DFT results

## Ru$_{2}$Al$_{3}$ (I4/mmm, #139), V_Ru–S complex, 4 Ru and 5 Al around S, one Al hop giving V_Al + Al_Ru, vacancy E$_{f}$ included, relative to S in S$_{2}$(g) and removed Ru in its elemental phase
PBEsol on rescaled r2SCAN geometries results
remark: not checked against measurements
solution energy (without zero-point energy): 0.25 eV
solution energy (with zero-point energy from r2SCAN): 0.29 eV

## SiH$_{4}$* → SiH$_{3}$* + H* on Si-terminated C54-TiSi$_{2}$(111) with 15.4 F/nm² preadsorbed, 1.36 nm² of surface per periodic cell
harmonic transition-state theory on r2SCAN+rVV10//rev-vdW-DF2 results
remark: the same calculation in rev-vdW-DF2 missed its lab check on clean surfaces' barriers; the layer has a lower arrangement that the search missed; the surface itself rearranges; counts from the reactant's rearranged layer; may include a further rebuilding of the surface; the barrier may be too low, as DFT didn't follow the whole path
log10 of the reaction probability per collision from the gas (300 °C, if the layer doesn't block it): -12.6